Simulation summary

Within PET-OMat-S+D3(BJ) (machine-learned potential), YGa6As7 (R3m, #160) (remark: without LO-TO splitting) is found to have a highest phonon wavenumber at q = 0 (without LO–TO splitting) of 276 cm^-1.

Within PET-OMat-S (machine-learned potential), CsNiS2 (Immm, #71) (remark: without LO-TO splitting) is found to have a highest phonon wavenumber at q = 0 (without LO–TO splitting) of 358 cm^-1.

BaSrGa2H10 (Imm2, #44) was studied in SevenNet-l3i5 (machine-learned potential) (remark: without LO-TO splitting), where its highest phonon wavenumber at q = 0 (without LO–TO splitting) equals 2111 cm^-1.

BaCuZn3 (Pm-3m, #221) was studied in MACE-MPA-0 (machine-learned potential) (remark: without LO-TO splitting), where its highest phonon wavenumber at q = 0 (without LO–TO splitting) equals 235 cm^-1.

Ta3Ni4 (I4/mmm, #139) was studied in EAM (force field) (remark: doubtful: it relaxed to a cell whose proportions differ from the given one's by over 8%; without LO-TO splitting), where its highest phonon wavenumber at q = 0 (without LO–TO splitting) equals 245 cm^-1.

Within PET-OMat-S (machine-learned potential), Ca2V2S3O3 (Fmm2, #42) (remark: not the ground state; doubtful: it relaxed to a cell whose proportions differ from the given one's by over 8%; without LO-TO splitting) is found to have a highest phonon wavenumber at q = 0 (without LO–TO splitting) of 791 cm^-1.

Within MACE-MPA-0 (machine-learned potential), Li2Ta2SeTe3 (P3m1) (remark: without LO-TO splitting) is found to have a highest phonon wavenumber at q = 0 (without LO–TO splitting) of 309 cm^-1.

Within MACE-MPA-0 (machine-learned potential), Cs2Cu2HfTe4 (C222, #21) (remark: without LO-TO splitting) is found to have a highest phonon wavenumber at q = 0 (without LO–TO splitting) of 182 cm^-1.